At the derived from G0W0@HSE06 level, Cs2Th2Se5 in Cmce shows a one-shot GW bandgap correction ΔE_g on top of HSE06 of 0.53 eV.
According to derived from G0W0@HSE06, tetragonal silver indium gallium telluride (Ag2InGaTe4) in I-4 has a one-shot GW bandgap correction ΔE_g on top of HSE06 of 0.24 eV.
At the derived from G0W0@HSE06 level, In5P3S3 in Cm shows a one-shot GW bandgap correction ΔE_g on top of HSE06 of 0.31 eV.
At the derived from G0W0@HSE06 level, monoclinic Ga2Si2O7 in P2_1/c shows a one-shot GW bandgap correction ΔE_g on top of HSE06 of 1.77 eV.